First-principles data

With r²SCAN+D4, we obtain for the Si$_{\mathrm{N}}$ defect in H$_6$NC$_2$OCl [#11] (site fraction 1/4) (remark: doubtful: it includes the strain energy of another functional's geometry) a substitution energy E$_{sub}$ of 3.37 eV.
Calculations on Sc substituting for Zr in CaZrP2 [R-3m] (1 in 7) with PET-MAD-S 1.6 (machine-learned potential) yield a substitution energy E$_{sub}$ of 0.08 eV.
Calculations on the Pd$_{\mathrm{Ir}}$ defect (next to 6 Ga and 7 Ir) in Ir$_2$Ga [#10] (site fraction 1/16) with MACE-MPA-0 (machine-learned potential) yield a substitution energy E$_{sub}$ of -0.45 eV.
With AM05, we obtain for Sr substituting for La in LaCoIn5 [P4/mmm] (1 in 4) (remark: doubtful: it includes the strain energy of another functional's geometry) a substitution energy E$_{sub}$ of 0.86 eV.